{"compound": "tungsten (110) surface with adsorbed CH", "system": "1.14 nm² surface supercell", "method": "RPBE//rev-vdW-DF2", "remark": "at best metastable in rev-vdW-DF2; lies above a mixture of thinner and denser layers in rev-vdW-DF2", "adlayer formation energy per adsorbate at 11.4/nm², with gaseous CH4 and H2 as reference states [eV]": 1.07}
{"compound": "layer of N adatoms on the Si-terminated TiSi(210) surface (b < c < a setting)", "system": "0.97 nm² surface supercell", "method": "RPBE//rev-vdW-DF2", "remark": "not checked against measurements", "average formation energy per adsorbate with respect to N2 gas, 1.0 adsorbates/nm² [eV]": -0.73, "average formation energy per adsorbate with respect to N2 gas, 4.1 adsorbates/nm² [eV]": -0.72, "average formation energy per adsorbate with respect to N2 gas, 6.2 adsorbates/nm² [eV]": -0.63, "average formation energy per adsorbate with respect to N2 gas, 8.2 adsorbates/nm² [eV]": -0.57}
{"compound": "pentane-2,4-dionate on the Ru(10-11) surface", "system": "0.93 nm² cell, acac: acetylacetonate", "method": "RPBE//rev-vdW-DF2", "remark": "not checked against measurements", "average formation energy ΔE_form per adsorbed species at 1.1 adsorbates/nm², with gaseous CH4, H2O and H2 as references [eV]": 5.75, "average formation energy ΔE_form per adsorbed species at 2.2 adsorbates/nm², with gaseous CH4, H2O and H2 as references [eV]": 6.06, "average formation energy ΔE_form per adsorbed species at 3.2 adsorbates/nm², with gaseous CH4, H2O and H2 as references [eV]": 6.47, "average formation energy ΔE_form per adsorbed species at 4.3 adsorbates/nm², with gaseous CH4, H2O and H2 as references [eV]": 7.36}
{"compound": "atomic fluorine adsorbed as a layer on Si-terminated CoSi2(111)", "system": "1.12 nm² surface supercell", "method": "RPBE//rev-vdW-DF2", "remark": "not checked against measurements; the surface itself rearranges; may be far too high, as forms that rebuild the surface were set aside", "average formation energy per adsorbate with respect to F2 gas, 16.1 adsorbates/nm² [eV]": -3.38, "average formation energy per adsorbate with respect to F2 gas, 17.0 adsorbates/nm² [eV]": -3.33}